First-principles data

| formula | case | functional | remark | intrinsic-atomic-orbital (IAO) charge of Si (ground state) [e] |
|---|---|---|---|---|
| SiO2 on Si(001) under 1.5% biaxial tension | Si atom (bonded to 4 O at 1.62 to 1.63 Å; 5.8 Å into the amorphous SiO2 from the interface) in a stack | HSE06 hybrid DFT | one small model of the interface | 1.85 |